Computed values

r2SCAN gives an O atom (bonded to 2 In and 1 Ga; 3.28 Å from the defect) at an O vacancy (charge +2; the missing O was bonded to 2 In and 1 Zn; nearest metals Zn at 2.4 Å, Zn at 2.8 Å, In at 2.9 Å, Ga at 3.9 Å and Zn at 4.0 Å) in a-InGaZnO4 (low density, 4.75 g/cc) (remark: not checked against measurements; a learned potential made the glass; includes a lasting rearrangement of the glass; without the cell's charged background, about 0.2 eV higher per unit of positive charge; with the core hole its sign may differ) an O 1s XPS binding energy shift (initial-state approximation) referenced to the mean of all O sites in the defect-free film of 0.92 eV and an initial-state O 1s core-level binding energy shift relative to the same atom in the defect-free structure of 0.47 eV.